With r2SCAN, we obtain for Sb substituting for Te in Pb6S5Te [P2/m] (1 in 4) (remark: doubtful) an energy of substitution of 1.39 eV. Calculations on a (001) film of BaMgS2 (about 9 Å thick, orientation given in the ordered crystal's axes, with lead in place of the outermost barium) with HSE06+BSE yield a lowest direct exciton binding energy of 0.511 eV and a lowest optically allowed excitonic transition energy of 1.961 eV. With BEEF-vdW, we obtain for Ca2Ti2S5O [Fmm2, orthorhombic] (remark: doubtful: it includes the strain energy of another functional's geometry) a formation energy per atom of -1.79 eV/atom. Calculations on a neutral N interstitial in CaAu6Zn6 [P6/mmm] (39-atom cell) with PBEsol yield a maximum displacement of a host atom from its unrelaxed position of 0.745 Å. Calculations on substitutional I on the Te site (next to 1 Cd and 3 Hg) in ordered Cd0.75Hg0.25S0.5Te0.5 [R3m, rhombohedral] (1 of 8 replaced) with HSE06 yield an energy of substitution of 0.51 eV. Calculations on substitutional Al on the Ga site in Zr2InGa2 [P4/mbm, tetragonal] (1 of 12 replaced) with r2SCAN yield an energy of substitution of 0.34 eV. Calculations on the (11-20) surface of NiCo2Ge2 [P-6m2] (7.7 Å film) with LDA (remark: not the ground state) yield a workfunction of 5.10 eV. With r²SCAN+rVV10, we obtain for PtPd2Al [Fmmm, orthorhombic] a density of states within about 0.4 eV of the Fermi energy of 0.543 states/eV per atom. With PBEsol, we obtain for Pt2AlIn2 [Cm, monoclinic] an average volume per atom of 18.7 Å³/atom. Calculations on the neutral Te vacancy (site 1 of 3) in Sb2STe2 [P-1, triclinic] (30-atom supercell) with r²SCAN+D3(BJ) yield a computed largest energy gap near the Fermi level of 0.307 eV and a computed energy of the lowest unoccupied state relative to the highest occupied state of 0.307 eV. With WC, we obtain for the (11-20) face of HgZn2S3 [R3m, rhombohedral] (film 3.9 angstroms in thickness) an ionisation energy of 6.11 eV. With PET-OMat-S (machine-learned potential), we obtain for substitutional Be on the Mg site (site 1 of 2) in MgBiO3 [R3, rhombohedral] (1 of 8 replaced) an energy of substitution of 1.79 eV.